DFT results

Calculations on gaseous SiFBr2 (name: dibromofluorosilyl radical) with ωB97M-V//ωB97X-D3(BJ) (remark: not checked against measurements) yield a vertical ionisation energy (VIE) of 9.04 eV, a vertical electron affinity of 2.08 eV, an EA_ad of 3.08 eV and a vertical detachment energy of the anion of 3.80 eV.